[PBEsol+D4+SOC] tetragonal Ra2SeF2 (I4/mmm): lowest optical phonon at the zone centre (negative if imaginary) = 57.56 cm⁻¹
[GGA-PBEsol] GaAl3P3Sb (Cm): calculated smallest direct gap = 0.265 eV
[r²SCAN] cubic Bi12SnO20 (I23): lowest optical phonon at the zone centre (negative if imaginary) = 46.22 cm⁻¹
[HSE06] orthorhombic Na3TaSe2S2 (Fmm2): bulk modulus = 22 GPa
[GGA-PBEsol] tetragonal LaScAg2F8 (I4/mmm) (remark: doubtful: the cell and its end members may not have kept one structure): energy of mixing from LaAgF4 and ScAgF4 in the P4/mmm structure = 12.19 meV/atom
[HSE06] tetragonal Pb2C (I-4m2) (remark: without LO-TO splitting): highest zone-center phonon = 548 cm-1
[GGA-PBEsol] tetragonal LaHfTaO6 (P4_2nm): formation energy = -3.3 eV/atom
[BEEF-vdW] tetragonal LaCo2B2 (I4/mmm), (001) biaxial strain, ε = -3%: volume = 13 Å³/atom
[GGA-PBEsol] tetragonal Ba2MoZnN (P4/mmm): density of states within about 0.2 eV of the Fermi level = 0.894 states/eV per atom, spin polarisation near the Fermi level = -34.28 %, shear modulus (Hill average) = 27.04 GPa, Young's modulus (Hill average) = 69.18 GPa, elastic constant C11 = 92.56 GPa, elastic constant C12 = 4.03 GPa
[r²SCAN-L] monoclinic Sr2AgCuS4 (C2/m): calculated band gap = 0.2 eV
[r²SCAN] rhombohedral Ba2PdGa (R3m): formation energy = -0.6 eV/atom
[LDA] KAlTe2 (C2/c) (remark: doubtful: it relaxed to a cell whose proportions differ from the given one's by over 8%): formation energy = -0.8 eV/atom
[GGA-PBEsol] monoclinic Sn2Nb2O7 (C2/m): volume = 14 Å³/atom
[HISS] trigonal LaPtAsO6 (P312), constrained to the LaPtSbO6 lattice: calculated band gap = 4.9 eV
[OFR2] hexagonal Ti6GaSn2 (P-62m): calculated band gap = 0.0 eV
[HSE06] rhombohedral Sc6TeSe12 (R-3): calculated band gap = 0.0 eV